{"formula": "cubic scandium silicide (Sc4Si3)", "sg": "I-43m", "xc": "r2SCAN meta-GGA", "magnetic moment [μB per atom]": 0.00}
{"formula": "orthorhombic barium yttrium germanide (BaYGe2)", "sg": "Cmcm", "xc": "r2SCAN meta-GGA", "remark": "the magnetic order is undecided", "magnetic moment [μB per atom]": 0.08}
{"formula": "orthorhombic tungsten rhenium osmium carbide (WRe4OsC3)", "sg": "Cmc21", "xc": "r2SCAN meta-GGA", "magnetic moment [μB per atom]": 0.00}
{"formula": "La2MgMoO6", "sg": "P21/c", "xc": "r2SCAN meta-GGA", "magnetic moment [μB per atom]": 0.00}
{"formula": "monoclinic nickel tungsten oxide (NiW2O6)", "sg": "P21/c", "xc": "r2SCAN meta-GGA", "magnetic moment [μB per atom]": 0.00}
{"formula": "orthorhombic iron vanadium oxide (FeVO3)", "sg": "Pna21", "xc": "r2SCAN meta-GGA", "magnetic moment [μB per atom]": 0.00, "measured": "FeVO3 (phase not stated): saturation moment per atom = 0.03 μB (4.2 K, at 11 kG, weak net moment, vibrating coil magnetometer)"}
{"formula": "monoclinic aluminum iridium oxide (Al2IrO5)", "sg": "C2/c", "xc": "r2SCAN meta-GGA", "remark": "the magnetic order is undecided", "magnetic moment [μB per atom]": 0.01}
{"formula": "monoclinic zirconium molybdenum nitride (Zr3MoN5)", "sg": "P21/m", "xc": "r2SCAN meta-GGA", "magnetic moment [μB per atom]": 0.00}